Calculated properties

A Mg substitutional on Al neighboring a C substitutional on O in alpha-aluminium oxide [R-3c, #167] (charge -1, spin 1, about C1 symmetry) was studied in PBEsol on HSE06 geometries (remark: such values missed their lab check; not corrected for spin contamination; values under 150 MHz may be the supercell's), where its zero-field splitting D (spin-spin part only) equals 19445 MHz and its size of the zero-field splitting E (spin-spin part only) equals 130 MHz.